{"compound": "SiO2/Si0.75Ge0.25(001) strained to Si", "system": "Si atom (bonded to 4 O at 1.60 to 1.65 Å; 4.8 Å from the defect's centre; 3.0 Å into the amorphous SiO2 from the interface) at interstitial H (charge +1; 4.8 Å into the amorphous SiO2 from the interface) in a stack", "method": "hybrid DFT (HSE06)", "remark": "one small model of the interface; the alloy is an ordered stand-in", "ground-state Si partial charge from intrinsic atomic orbitals [e]": 1.84}
{"compound": "gaseous Al(NCO)2", "system": "name: bis(isocyanato)aluminium", "method": "binary-encounter-Bethe (BEB) theory on Hartree-Fock orbitals with an ωB97M-V threshold", "remark": "this method missed its lab check", "peak total electron-impact ionisation cross-section [Å²]": 10.5}
{"compound": "clean Ir(111)", "system": "Ru atom (in O3Ru; bonded to 3 O, and to Ir of the surface) of the adsorbed product of the step RuO4 → RuO3* + O*, 0.98 nm⁻² coverage", "method": "r2SCAN+rVV10", "remark": "the product may have lower forms", "smallest bond length d(Ru–O) [angstrom]": 1.67, "largest bonded Ru–O distance [angstrom]": 1.82, "r(Ru_ads–Ir_surf) [angstrom]": 2.52, "height h above the top non-H atom of the adsorbate-free slab [angstrom]": 2.3}
{"compound": "(101) surface of α-cristobalite SiO2 with 4.9 Q³ silanols/nm²", "system": "band of the symmetric Si-C stretch of CH3 bonded to Si (mixed with the symmetric Si-O stretch of O bonded to two Si; one mode per cell) at the reacting site before the step O-SiMe3* + ZrCl4 → O-ZrCl3* + SiMe3Cl (earlier: SiMe3(NMe2) binds at O-H and loses NMe2 as HNMe2), in-plane cell area of 1.6 nm²", "method": "DFT (PBEsol)", "remark": "not checked against measurements; less sure, as it couples to atoms that were held; rough, from few k-points", "IIR per cell (in-plane, x + y) [km/mol]": 1.7}
{"compound": "amorphous In-Ga-Zn oxide (In:Ga:Zn = 1:3:6)", "system": "O atom (bonded to 2 Ga and 1 Zn at 1.84 to 1.91 Å), defect-free, quenched sample 8", "method": "DFT (r2SCAN)", "remark": "such values missed their lab check; a learned potential made the glass", "electric quadrupole coupling constant C_Q of the O-17 nucleus [MHz]": 5.72, "EFG asymmetry parameter η": 0.08}
{"compound": "Ni3Si", "space_group": "Pm-3m", "system": "point defect Re_Si, rich limits from the elemental reference phases or the onset of spontaneous vacancy formation, neglecting secondary compound phases", "method": "DFT (r2SCAN)", "remark": "not checked against measurements", "dissolution energy of Re from bulk Re (Ni-rich) [eV]": 0.64, "dissolution energy of Re from bulk Re (Si-rich) [eV]": 2.38}
{"compound": "Mo(N(CH3)2)4* dissociation to Mo(CH3NCH2)(N(CH3)2)3* + H* on the Mo(110) slab with a pre-existing Zn adlayer of 14.3 atoms per nm²", "system": "in-plane cell area 1.75 nm²", "method": "optB88-vdW//rev-vdW-DF2", "remark": "the same calculation in rev-vdW-DF2 missed its lab check on clean surfaces' barriers; the barrier may be too high, as the path starts above the reactants' lowest state; it binds differently on the clean surface", "transition-state destabilisation relative to the clean surface, both energies referenced to the gas (positive = less stable) [eV]": 3.84}
{"compound": "amorphous In-Zn oxide (In:Zn = 2:1)", "system": "O atom (bonded to 3 In and 1 Zn; 2.99 Å from the defect) at an O vacancy (charge 0; the missing O was bonded to 3 In and 1 Zn; nearest metals In at 2.0 Å, In at 2.1 Å, In at 2.5 Å, Zn at 2.8 Å and In at 3.0 Å)", "method": "DFT (r2SCAN)", "remark": "not checked against measurements; a learned potential made the glass; it may ionize in a larger cell; with the core hole its sign may differ", "O 1s BE shift (initial state only) vs. mean O BE of the defect-free film [eV]": 0.71, "initial-state oxygen 1s core-electron binding energy minus that of the same atom without the defect [eV]": 0.05}
{"compound": "P-doped γ-InSe (space group R3m), 3.12% P on the Se sublattice, 5.3×10²⁰ cm⁻³", "system": "bulk vdW solid, neutral dopant array, 3-fold In-coordinated site in the lower half of the layer (z), undoped-host lattice parameters from r2SCAN+rVV10, site point group 3m, SOC off", "method": "TASK on r2SCAN+rVV10 geometries", "remark": "the same calculation in HSE06 missed its lab check; another form is close in energy, and other methods may prefer it", "Burstein–Moss shift of the undoped host at the same hole concentration in the rigid-band approximation [eV]": 0.607, "optical mass m_opt of the pristine host in the rigid-band approximation (RBA) at equivalent hole doping [mₑ]": 0.579, "unscreened Drude plasma frequency of the pure host with equivalent rigid-band hole doping [eV]": 1.12}
{"compound": "amorphous In-Zn mixed oxide with a molar In-to-Zn ratio of 1:2", "system": "O atom (neighbours Zn at 1.97 Å (which has 4 O), In at 2.07 Å (5 O), Zn at 2.10 Å (5 O), Zn at 2.41 Å (4 O); 2.37 Å from the defect) at an O vacancy (charge +2; the missing O was bonded to 2 In and 2 Zn; nearest metals Zn at 2.3 Å, Zn at 2.3 Å, In at 2.7 Å, In at 3.0 Å and Zn at 3.0 Å)", "method": "r2SCAN with half a core hole", "remark": "such values missed their lab check; a learned potential made the glass", "O K-edge onset energy relative to that of the same atom in the defect-free cell [eV]": -0.39, "shift in the center of gravity of the O K-edge absorption relative to the same atom without the defect [eV]": -0.29}
{"compound": "a-In–Ga–Zn–O with cation ratio In:Ga:Zn = 1:4:1", "system": "Zn atom (bonded to 4 O; 2.73 Å from the defect) at an O vacancy holding one H (charge +1; as H on metal; the missing O was bonded to 2 Ga; nearest metals Ga at 1.8 Å, Ga at 2.4 Å, Zn at 2.7 Å, Ga at 2.9 Å and Zn at 3.0 Å)", "method": "HSE06 on r2SCAN geometries", "remark": "such values missed their lab check; a learned potential made the glass", "nuclear quadrupole coupling constant C_Q of ⁶⁷Zn [MHz]": -23.5}
{"compound": "HfZrO4", "space_group": "Pc", "system": "Mg on Hf's site next to Y on Hf's site, polar orthorhombic phase, Hf and Zr in alternate (001) planes, charge 0, spin 1/2, about C1 symmetry, nucleus: O with 2 Zr at 2.03 to 2.06 Å and 1 Y at 2.25 Å, 2.66 Å from the atom with the most spin", "method": "r2SCAN on HSE06 geometries", "remark": "a lower, rearranged state exists; in a test radical the isotropic part was over 25% off the all-electron value", "Fermi contact hyperfine coupling a_iso of ¹⁷O [MHz]": -7.26, "axial component of the ¹⁷O hyperfine tensor, (A∥ − A_iso)/2 [MHz]": -5.88}